LiCuBi2S6 in R3, +2.4% biaxial strain in the (0001) plane, other dimensions held; PBEsol; mean NN distance 2.477 Å; distance from sulfur to the closest atom in its first coordination shell 2.386 Å; distance from sulfur to the furthest atom in its first coordination sphere 2.805 Å
InIO3 in P6_322, on the lattice of LiIO3; PBEsol; mean NN distance 2.174 Å; average nearest-neighbor distance at the 6-coordinate In site 2.162 Å
NbMo2S3Se3, 2D slab, +0.5% biaxial strain in its plane; PBE; mean NN distance 2.465 Å; separation of the outermost nuclei along the surface normal 3.480 Å; distance from sulfur to the closest atom in its first coordination shell 2.401 Å; distance from sulfur to the furthest atom in its first coordination sphere 2.471 Å
Sn2Ge2SSe3 in Pm, +3% biaxial strain in the (001) plane, other dimensions held; r2SCAN+rVV10; mean NN distance 2.589 Å; distance from germanium to the closest atom in its first coordination shell 2.407 Å; distance from germanium to the furthest atom in its first coordination sphere 2.616 Å
Ba2HfPbO6 in P4/mmm, +1.5% biaxial strain in the (001) plane, other dimensions held; PBEsol; mean NN distance 2.275 Å; distance from barium to the closest atom in its first coordination shell 2.979 Å; distance from barium to the furthest atom in its first coordination sphere 3.022 Å
Ga3AlAs4 in Pm, +4.5% shear strain between [001] and [100]; PBE; mean NN distance 2.482 Å; distance from gallium to the closest atom in its first coordination shell 2.484 Å; distance from gallium to the furthest atom in its first coordination sphere 2.510 Å
Zr2SSe3, 2D slab; LDA; mean NN distance 2.588 Å; separation of the outermost nuclei along the surface normal 3.179 Å; a-axis lattice constant 3.682 Å; length of lattice vector b 6.372 Å; average nearest-neighbor distance at the 6-coordinate Zr site 2.624 Å
BaSrRu2O6 in Imm2, +6.75% shear strain between [001] and [100]; PBE; mean NN distance 2.135 Å; distance from oxygen to the closest atom in its first coordination shell 1.967 Å; distance from oxygen to the furthest atom in its first coordination sphere 2.083 Å